Simulation summary

Compound; Case; Functional; Surface-normal KE of Pt (t = 163.2 fs) [eV]; Surface-normal KE of Pt (t = 206.59 fs) [eV]; Surface-normal KE of Pt (t = 263.84 fs) [eV]
bare Pt(111); recoil ejection of Pt from the surface, kick 25° from the outward normal at a random open azimuth to the Pt atom, which has 9 Pt-Pt bonds to the surface and is outermost, 0.80 nm² cell at 0 K, one trajectory after a recoil of 10.52 eV; r²SCAN molecular dynamics; 1.55; 0.94; 0.63